B2GP-PLYP-D3(BJ)//ωB97X-D3(BJ) run on the gas-phase ion-pair formation e⁻ + AsH2Br → AsHBr⁺ + H⁻ + e⁻ (remark: not checked against measurements) finished: 0 K thermochemical threshold energy = 11.05 eV
r²SCAN-D4//ωB97X-D3(BJ) run on gas-phase dissociative ionization e⁻ + HfCl2(OEt) → HfCl(OEt)⁺ + Cl + 2 e⁻ (remark: not checked against measurements) finished: 0 K thermochemical threshold energy = 11.94 eV